| Formula | Symmetry | Case | Functional | Anisotropic Eliashberg T$_c$ (r2SCAN, with any spin-orbit correction) [K] |
|---|---|---|---|---|
| hexagonal YPd$_2$Al$_3$ | P6/mmm, no. 191 | - | anisotropic Eliashberg theory in r2SCAN | 0.7 |
| Ru5CuAl6 | Immm | - | anisotropic Eliashberg theory in r2SCAN | 0.0 |
| 312 MAX phase Ti$_3$GeC$_2$ | - | - | anisotropic Eliashberg theory in r2SCAN | 0.0 |
| rock-salt LaSe | Fm-3m, no. 225 | - | anisotropic Eliashberg theory in r2SCAN | 0.7 |
| orthorhombic Ti$_2$AlB$_2$ | Cmmm, no. 65 | - | anisotropic Eliashberg theory in r2SCAN | 0.0 |
| PrZrN2 | R-3m | - | anisotropic Eliashberg theory in r2SCAN | 3.6 |
| Nb3Rh | Pm-3n | - | anisotropic Eliashberg theory in r2SCAN | 0.4 |
| rhombohedral In$_3$S$_2$ | R-3m, no. 166 | spin-orbit: if heavy | anisotropic Eliashberg theory in r2SCAN | 1.0 |
| body-centered tetragonal In | - | - | anisotropic Eliashberg theory in r2SCAN | 4.3 |
| hexagonal InTi$_3$N$_2$ | P6$_3$/mmc, no. 194 | - | anisotropic Eliashberg theory in r2SCAN | 8.2 |
| hexagonal Ti$_3$Rh$_2$In$_3$ | P-62m, no. 189 | - | anisotropic Eliashberg theory in r2SCAN | 0.0 |
| rhombohedral Rh$_3$Se$_8$ | R-3, no. 148 | - | anisotropic Eliashberg theory in r2SCAN | 0.0 |